Calculations on a single gas-phase pair of neutral F and Nb atoms (minimum-energy electronic state among those found) with scalar-relativistic r²SCAN yield an energy of the HOMO with the atoms 0.5 Å apart of -4.71 eV, an energy of the HOMO with the atoms 0.6 Å apart of -3.20 eV, an energy of the HOMO with the atoms 0.7 Å apart of -3.08 eV, an energy of the HOMO with the atoms 0.8 Å apart of -3.17 eV, an energy of the HOMO with the atoms 0.9 Å apart of -2.89 eV and an energy of the HOMO with the atoms 1 Å apart of -2.51 eV.

With PBEsol, we obtain for zinc blende AlN with Mg on 16.7% of the cation sites and Zr on 16.7% of the cation sites (stress-free, one quasi-random Al32Mg8Zr8N48 cell) (remark: not checked against measurements) a lattice parameter a of 4.528 Å.

With rev-vdW-DF2, we obtain for AlH₂(N(CH₃)₃)(ads) → AlH(N(CH₃)₃)(ads) + H(ads) on Al₃Sc(111) (Al/Sc-terminated) (remark: this method puts whole depositions too far uphill) a reaction energy relative to isolated adsorbed species, without coadsorbate interactions of -0.03 eV.

Calculations on the aqueous half-reaction [CrO2F3(OH)]²⁻ + 3 H⁺ + 3 e⁻ ⇌ [CrF3(OH)2(H2O)]²⁻ with ωB97M-V/C-PCM//B3LYP-D4 with no outer waters (remark: the same calculation in ωB97M-V/SMD missed its lab check) yield a standard potential E° vs. SHE of 1.75 V.

Calculations on gaseous RuO2F (name: fluorodioxoruthenium) with ωB97M-V without VV10//ωB97X-D3(BJ) yield a μ of 0.43 D.

Calculations on the gas-phase ligand exchange WCl5 + SiH(CH3)3 → WHCl4 + SiCl(CH3)3 with ωB97M-V//ωB97X-D3(BJ) (remark: not checked against measurements; strong spin-orbit coupling is left out) yield a H(TS) − H(separated reactants) at 298 K on the doublet (S = 1/2) surface of 18.7 kJ/mol.

With r²SCAN-D4//ωB97X-D3(BJ), we obtain for the appearance of I⁺ from gaseous WOI₂ under electron impact (co-products: WOI + 2 e⁻) (remark: not checked against measurements; includes a large, rough spin-orbit shift) a 0 K thermochemical limit for the reaction of 13.79 eV.

Calculations on F atom loss from gas-phase TaF₂Cl₃⁻ to give TaFCl₃⁻ with ωB97M-V//ωB97X-D3(BJ) (remark: not checked against measurements; spin-contaminated) yield a ΔE of dissociation at 0 K of 5.96 eV.

Calculations on the reaction Al-O + HF → Al-F + H-O of one molecule with one Al-O bond in amorphous HfAl2O5 (at one 1.74 Å bond picked as typical, with the attacked Al bonded to 4 O, and the leaving O to 3 Al at angles of 111° and 133° to the bond) with r²SCAN on r²SCAN+rVV10 geometries (remark: the same calculation in r2SCAN+rVV10 missed its lab check on reaction energies; a learned potential made the glass; other bonds change too; the search is unsure in glasses with a metal; the molecule splits at another bond first; the attacked bond doesn't fully break) yield an energy of reaction from the separated gas molecule and glass, negative when energetically favored of -0.16 eV.

With TASK, we obtain for interstitial H near the interface of pseudomorphic Si₀.₅Ge₀.₅ on Si(001) (4.1 Å into Si, measured from interface 1, 2 Si bonds (q = +1), 1 Si bonds (q = -1)) (remark: one site in one model; a metastable level in HSE06; the same calculation in HSE06 missed its lab check) a Fermi level position above the Si₀.₅Ge₀.₅ VBM where the stable charge state changes between +1 and 0 of 0.25 eV and a Fermi level position above the Si₀.₅Ge₀.₅ VBM where the stable charge state changes between 0 and -1 of 0.09 eV.

Calculations on a single N-for-O substitution in an amorphous oxide with cation composition In:Ga:Zn = 1:1:4 (O site originally coordinated by Ga (1.84 Å), two Zn (1.99 and 2.25 Å) and In (2.18 Å)) with HSE06 (remark: a learned potential made the glass; not checked against measurements, and a related check on crystals missed; one site in one model) yield a trap level Et − Ev (+/-) of 1.19 eV.

Calculations on the reaction O-H* + SiMe3Cl → O-SiMe3* + HCl (first ligand exchange) on a-SiO₂ surface, OH coverage 4.1 nm⁻² (in-plane supercell area 1.45 nm²) with transition-state theory on rev-vdW-DF2//r²SCAN+rVV10 (remark: r2SCAN+rVV10 missed its lab check on barriers; one patch of a glass that a learned potential made; the reference surface relaxed to a lower form) yield a log10 of the reaction rate per free site in s⁻¹ from the gas at 1 Torr and 100 °C of -7.4, a log10 of the reaction rate per free site in s⁻¹ from the gas at 1 Torr and 200 °C of -5.9, a log10 of the reaction rate per free site in s⁻¹ from the gas at 1 Torr and 300 °C of -4.8, a log10 of the reaction rate per free site in s⁻¹ from the gas at 1 Torr and 400 °C of -4.0, a log10(k/s⁻¹) from the adsorbed state at 100 °C of -6.0 and a log10(k/s⁻¹) from the adsorbed state at 200 °C of -2.4.

With HSE06 on r²SCAN+rVV10 geometries, we obtain for Y-doped polar orthorhombic Hf₀.₅Zr₀.₅O₂ (Pca2₁) with Y on 6.25% of cation sites and charge-compensating vacancies on 1.56% of O sites (coherent with the (111) plane of the polar phase at -2% biaxial strain, in its own most stable orientation, one SQS supercell (Hf₁₅Zr₁₅Y₂O₆₃)) (remark: not checked against measurements) a highest occupied energy level vs. that of the ferroelectric Pca2_1 film, aligned on the anions of 0.00 eV and a CBM position referenced to the CBM of the polar Pca21 film, using anion alignment of 0.00 eV.

Calculations on the reaction SiH3SiH* → SiH3* + SiH* on Si-terminated tetragonal MoSi2(112) with harmonic transition-state theory on RPBE//rev-vdW-DF2 (remark: the surface itself rearranges) yield a log10 of the backward rate constant in site⁻¹ s⁻¹ at 300 °C and unit coverages of 3.2.

With r²SCAN+rVV10, we obtain for Pca2₁ ZrO₂ with 3.12% Nb on cation sites and 1.56% N on anion sites (stress-free, one Zr₃₁NbO₆₃N SQS, monodomain, 1 = long axis, 3 = polarization direction with fluorite as the nonpolar reference) an e33 (clamped-ion) of 0.66 C/m2, an e33 (internal-strain contribution) of -2.31 C/m2 and a clamped-ion elastic stiffness C33 of 426 GPa.

With ωB97X-D3(BJ), we obtain for gaseous FeI⁻ (quintet, anion of: iron monoiodide) a R_Fe–I of 2.624 Å.

With HSE06, we obtain for AgPt₅Si in P4/mmm, No. 123 (remark: not checked against measurements) a ballistic conductance per unit area across the (001) plane of 0.840 ×10¹⁵ S/m², a ballistic conductance per unit area across the (100) plane of 0.833 ×10¹⁵ S/m², a ballistic conductance per unit area across the (110) plane of 0.832 ×10¹⁵ S/m², a ballistic conductance per unit area across the (101) plane of 0.868 ×10¹⁵ S/m², a ballistic conductance per unit area across the (111) plane of 0.834 ×10¹⁵ S/m² and an orientation-averaged ballistic conductance per unit area of 0.854 ×10¹⁵ S/m².

Calculations on an ordered monolayer of the carboxylic acid C12H24O3 (R-COOH → RCOO* + ½ H2, R = 11-hydroxyundecyl) on bare Mo(110) with optB88-vdW on rev-vdW-DF2 geometries (remark: not checked against measurements; a small difference, which magnifies errors; at one density or more, a carboxylate has bent over, and binds through its carbon too) yield a reaction energy per additional molecule as coverage goes from 3.58 to 4.09 nm⁻² (negative if favourable) of -3.2 eV and a reaction energy per additional molecule as coverage goes from 4.09 to 4.77 nm⁻² (negative if favourable) of -3.1 eV.

With RPBE on rescaled r²SCAN geometries, we obtain for a suspended (111)-oriented film, 0.67 nm in thickness, of Ir in Fm3̄m, No. 225 (3-atomic-layer slab, ordered F adsorption on the top side at a coverage of 7.8 × 10¹⁴ atoms/cm²) an electronic density of states D(EF) per atom of the conducting material of 1.13 states/(eV atom).

With LAK, we obtain for VHfP in Pnma, No. 62 (relaxed using the r2SCAN functional, b the shortest axis and c the longest) a ballistic conductance per unit area across the (001) plane of 0.339 ×10¹⁵ S/m², a ballistic conductance per unit area across the (100) plane of 0.346 ×10¹⁵ S/m², a ballistic conductance per unit area across the (010) plane of 0.292 ×10¹⁵ S/m², a ballistic conductance per unit area across the (110) plane of 0.303 ×10¹⁵ S/m², a ballistic conductance per unit area across the (101) plane of 0.341 ×10¹⁵ S/m² and a ballistic conductance per unit area across the (011) plane of 0.300 ×10¹⁵ S/m².

With HSE06, we obtain for a gallium vacancy defect (VGa) in zincblende GaP in F4̄3m, No. 216 (charge -1, spin 1, about C3v symmetry, nucleus: Ga with 4 P at 2.34 to 2.37 Å, 2.34 Å from the atom with the most spin, mean of 3 alike) (remark: the isotropic part lacks core polarization) a gallium-69 contact hyperfine constant of -23.6 MHz and a ⁶⁹Ga anisotropic hyperfine parameter b (A∥ = a + 2b) of 0.88 MHz.

With CCSD(T)//ωB97X-D3(BJ), we obtain for the FeCl₂⁻ + CO channel of dissociative attachment to FeCl₂(CO) in the gas phase (remark: not checked against measurements) a 0 K thermochemical limit for the reaction of -1.44 eV.

Calculations on an isolated pair of neutral Mn and Cd atoms (lowest electronic state found, relative to the separate atoms) with scalar-relativistic MP2 (remark: not checked against measurements) yield an E_int at R = 1.4 Å of 30.06 eV, an E_int at R = 1.5 Å of 20.68 eV, an E_int at R = 1.6 Å of 14.37 eV, an E_int at R = 1.8 Å of 7.296 eV, an E_int at R = 2 Å of 3.542 eV and an E_int at R = 2.2 Å of 1.702 eV.

Calculations on scission of CH₂CHC* into CHCHC* and H* on γ-TiAl(110) terminated by Al with harmonic transition-state theory on RPBE//rev-vdW-DF2 yield a log10 kf(200 °C) in s⁻¹ of 3.4, a log10 kf(300 °C) in s⁻¹ of 5.0, a log10 kf(400 °C) in s⁻¹ of 6.1 and a log10 of the backward rate constant in site⁻¹ s⁻¹ at 300 °C and unit coverages of 4.1.

With r2SCAN, we obtain for polar orthorhombic (Pca21) Hf0.5Zr0.5O2 with Er on 18.8% of the cation sites and compensating vacancies on 4.69% of the O sites (stress-free, one quasi-random Hf13Zr13Er6O61 cell) (remark: not checked against measurements; the polar phase is strongly distorted; a more distorted form of the stress-free polar phase is lower) a B_VRH of 200 GPa and a polycrystalline shear modulus in the Hill approximation of 88 GPa.

Calculations on gaseous Ga(C5Me5)Me2⁺ (doublet, rearranged, cation of: dimethyl(pentamethylcyclopentadienyl)gallium) with ωB97X-D3(BJ) yield a ZPVE of 8.008 eV.

With LDA on r²SCAN+rVV10 geometries, we obtain for (0001)-oriented wurtzite AlN between short-circuited nitrogen-terminated HfN(111) electrodes (thickness 8 cation planes, B1-HfN strained in plane to the ferroelectric, atomically sharp interfaces, monodomain) (remark: not checked against measurements) an E⊥ in the film (normal to the film plane, negative if opposing P) of 9.1 MV/cm.

With LAK ΔSCF on r²SCAN geometries, we obtain for a metal with a share of the trapped electrons at an O vacancy holding one H (charge -1; with two electrons trapped on metals) in amorphous InGaZnO4 of low density (5.53 g/cm³) (remark: not checked against measurements; a learned potential made the glass; without the cell's charged background, about 0.2 eV higher per unit of positive charge; some sites may ionize in a larger cell; some sites aren't minima in HSE06; some sites include a lasting rearrangement of the glass; most sites are probably less stable than at charge +1) an average In 3d chemical shift at 26 indium sites from the mean indium binding energy in the defect-free film of -0.41 eV, an In 3d XPS binding-energy shift from the element's average in the defect-free film (lowest of 26 sites occupied by In) of -1.24 eV, an In 3d BE shift vs. the defect-free film's In mean (highest of 26 sites occupied by In) of 0.05 eV, an In 3d BE shift vs. the defect-free film's In mean (average of the 10 sites with 3 O as bonded neighbors) of -0.37 eV, an In 3d BE shift vs. the defect-free film's In mean (average of the 11 sites with 4 O as bonded neighbors) of -0.44 eV and an average Zn 2p chemical shift at 10 zinc sites from the mean zinc binding energy in the defect-free film of 0.01 eV.

With r2SCAN, we obtain for F on O's site in amorphous In-Ga-Zn oxide (In:Ga:Zn = 5:1:3) (at an O site originally bonded to Ga at 1.79 Å, Zn at 1.88 Å, In at 2.10 Å, Fermi level at the conduction band minimum, against ½F2 and ½O2) (remark: a learned potential made the glass; not checked against measurements; one site in one model) a defect formation energy E^f[X^q] for q = +1 of -1.51 eV.

With ωB97X-D3(BJ), we obtain for the reactant complex of the gas-phase protolysis Co(acac)2 + HCOOH → Co(HCOO)(acac) + Hacac (quartet; Hacac: acetylacetone (enol), acac: acetylacetonate) a distance between the H and O atoms that become bonded in the reaction of 1.49 Å and a MBO(H–O) for the bond formed during the reaction of 0.19.

With r2SCAN, we obtain for fcc Rh symmetric tilt Σ5 (310)/[001] GB with Ta solute (solute concentration at the boundary of 1 atom/0.91 nm²) (remark: not checked against measurements) a surface segregation energy from a substitutional site in bulk Rh, solute at its most stable site on either fracture surface (negative if bound) of -0.38 eV.

Calculations on the gas-phase ligand exchange Pt(CH3)2(cod) + BH3 → PtH(CH3)(cod) + BH2CH3 (cod: 1,5-cyclooctadiene) with ωB97X-D3(BJ) yield a Pt–H internuclear separation for the new bond in the first-listed product of 1.59 Å, a Mayer bond order of the first product's new platinum–hydrogen bond of 0.92, a Hirshfeld atomic charge of platinum in product 1 of 0.27 e, a B-C bond length in the second product (bond formed by the reaction) of 1.56 Å, a B-C Mayer BO (bond formed, product 2) of 1.16 and a Hirshfeld partial charge q(B) in the second product of 0.18 e.